Simulation summary

1. orthorhombic YAlO3 (110)/orthorhombic BaCO3 (100) interface: r2SCAN+rVV10 with HSE06 band edges VBM of YAlO3 relative to BaCO3 0.795 eV, CBM of YAlO3 relative to BaCO3 1.89 eV
2. cubic ZnSe2 (110)/tetragonal AgGaTe2 (110) interface: r2SCAN+rVV10 with HSE06 band edges VBM of ZnSe2 relative to AgGaTe2 -0.289 eV, CBM of ZnSe2 relative to AgGaTe2 0.305 eV
3. orthorhombic Sr3As4 (110)/tetragonal Ag2ZnSnS4 (110) interface, fit 2: r2SCAN+rVV10 with HSE06 band edges VBM of Sr3As4 relative to Ag2ZnSnS4 0.433 eV, CBM of Sr3As4 relative to Ag2ZnSnS4 0.239 eV
4. orthorhombic PdSe2 (001)/cubic GaAs (100) interface, fit 2: r2SCAN+rVV10 with HSE06 band edges VBM of PdSe2 relative to GaAs 0.150 eV
5. Pbca ZnSb(010) on I-42d CuGaS2(103): r2SCAN+rVV10 with HSE06 band edges VBM of ZnSb relative to CuGaS2 0.720 eV
6. tetragonal AgInSe2 (101)/tetragonal InGaSb2 (100) [zincblende (110)] interface: r2SCAN+rVV10 with HSE06 band edges VBM of AgInSe2 relative to InGaSb2 -0.943 eV, CBM of AgInSe2 relative to InGaSb2 -0.173 eV
7. trigonal SrMg2Sb2 (0001)/tetragonal BaS3 (100) interface: r2SCAN+rVV10 with HSE06 band edges VBM of SrMg2Sb2 relative to BaS3 1.38 eV, CBM of SrMg2Sb2 relative to BaS3 0.219 eV
8. P-4m2 AlInP2(001) [zincblende (100)] on P212121 BaGeO3(001): r2SCAN+rVV10 with HSE06 band edges VBM of AlInP2 relative to BaGeO3 3.12 eV, CBM of AlInP2 relative to BaGeO3 -0.203 eV
9. tetragonal TeO2 (101)/rhombohedral KPrTe2 (10-14) interface: r2SCAN+rVV10 with HSE06 band edges (remark: 4f levels left out) VBM of TeO2 relative to KPrTe2 -2.36 eV, CBM of TeO2 relative to KPrTe2 0.162 eV
10. Pm-3m BaZrO3(100) on I-42d AgInTe2(001): r2SCAN+rVV10 with HSE06 band edges VBM of BaZrO3 relative to AgInTe2 -1.42 eV, CBM of BaZrO3 relative to AgInTe2 2.46 eV
11. Fd-3m Si(111) on I-42d SiO2(101): r2SCAN+rVV10 with HSE06 band edges VBM of Si relative to SiO2 4.22 eV, CBM of Si relative to SiO2 -2.49 eV [lab value: the interface of Si with SiO2 (amorphous): conduction band offset 3.23 eV (SiO2's edge is the higher, film, thermal oxide); the interface of SiO2 with Si: valence band offset 4.8 eV (Si's edge is the higher, amorphous SiO2 film)]
12. cubic Ar (100)/cubic LiCl (100) interface: r2SCAN+rVV10 with HSE06 band edges VBM of Ar relative to LiCl -3.09 eV, CBM of Ar relative to LiCl -0.570 eV